{"formula": "Na2NbBr4I2", "sg": "I4/mmm", "xc": "GGA-PBEsol", "electronic density of states near the Fermi level (within about 0.2 eV) [states/eV per atom]": 0.828}
{"formula": "AlScCl6", "case": "two-dimensional crystal, under an in-plane biaxial strain of +0.75%", "xc": "SCAN", "remark": "doubtful", "hole effective mass (harmonic mean over directions) [m_0]": 1.603}
{"formula": "Sc2Si2O7", "sg": "Fd-3m", "case": "fixed Sc2Ti2O7 cell", "xc": "mBJ", "calculated VBM–CBM gap [eV]": 4.2}
{"formula": "Zn5SeTe4", "sg": "I-4", "xc": "PET-MAD-S 1.6 (machine-learned potential)", "elastic constant C44 [GPa]": 33.57, "ν_VRH": 0.281, "longitudinal sound velocity v_l (polycrystalline) [km s⁻¹]": 3.842, "aggregate shear-wave velocity V_S [km s⁻¹]": 2.120, "elastic Debye temperature θ_D [K]": 233.7}
{"formula": "Mn5Au7", "sg": "C2/m", "xc": "GGA-PBEsol", "average volume per atom [A^3/atom]": 16}
{"formula": "RbSeO2F", "sg": "P21/m", "case": "+1.6% biaxial strain in the (001) plane, other dimensions held", "xc": "HSE", "calculated VBM–CBM gap [eV]": 5.3}
{"formula": "KFr3Br4", "sg": "Cmmm", "xc": "GGA-PBEsol", "calculated smallest valence-to-conduction band gap at the same k-point [eV]": 3.803}
{"formula": "CuFeSr2O4", "sg": "C2/m", "case": "under 3 GPa", "xc": "r²SCAN", "net spin moment [Bohr magnetons per atom]": 0.0}
{"formula": "HfZrGe2O8", "sg": "P-42m", "xc": "LDA", "calculated smallest valence-to-conduction band gap at the same k-point [eV]": 1.049}
{"formula": "AuRuMn2Sb2", "sg": "P-4m2", "case": "uniaxially strained by +1% along [110]", "xc": "PBEsol+SOC", "electronic density of states near the Fermi level (within about 0.2 eV) [states/eV per atom]": 0.498, "highest spin moment of any atom [Bohr magnetons]": 3.569, "maximum absolute site-resolved orbital moment m_orb [Bohr magnetons]": 0.066}
{"formula": "Sc2Ir3Pb2", "sg": "R3m", "xc": "HSE", "electronic density of states near the Fermi level (within about 0.2 eV) [states/eV per atom]": 0.256}
{"formula": "Co4Nb3Ge4", "sg": "Immm", "case": "fixed Hf3Co4Ge4 cell", "xc": "BEEF-vdW", "electronic density of states near the Fermi level (within about 0.4 eV) [states/eV per atom]": 0.826}
{"formula": "Mn3Co4Si", "sg": "P4/mmm", "xc": "SevenNet-l3i5 (machine-learned potential)", "remark": "doubtful: it relaxed to a cell whose proportions differ from the given one's by over 8%", "enthalpy of formation [eV per atom]": -0.2}
{"formula": "C16H6F4N2O2", "sg": "P21/c", "case": "at 6 GPa", "xc": "HISS", "calculated smallest valence-to-conduction band gap at the same k-point [eV]": 1.828}
{"formula": "Na2AgCl3", "sg": "P-3m1", "xc": "GGA-PBEsol", "enthalpy of formation [eV per atom]": -1.4}
{"formula": "RhIrRu4Si2", "sg": "P-4m2", "xc": "HSE", "electronic density of states near the Fermi level (within about 0.2 eV) [states/eV per atom]": 0.669}